crystal; symmetry; method; calculated energy gap [eV]
BaCd2; Imma; r2SCAN; 0.00
Ag2AlBS4; P2221; HSE06; 3.11
NaZrMnH6; P4/nmm; DD-r²SCANH with spin-orbit coupling; 3.08
Ca4PBr5; C2/m; DD-r²SCANH with spin-orbit coupling; 3.90
PtHf2Se4S2; P-3m1; HSE06; 1.04